First-principles data

hybrid DFT (HSE06) predicts that a complex of O in an interstitial position and a substitutional Pt impurity in diamond cubic elemental silicon (Fd3̄m) (charge -1, spin 1/2, about Cs symmetry, nucleus: Si with 4 Si at 2.33 to 2.37 Å, 3.99 Å from the atom with the most spin, mean of 2 alike) (remark: sensitive to the k-mesh; rough, as it's sensitive to the k-mesh; the isotropic part lacks core polarization) has an isotropic ²⁹Si hyperfine coupling a of -16.7 MHz and an axial ²⁹Si hyperfine coupling b (A∥ = a + 2b) of -2.89 MHz.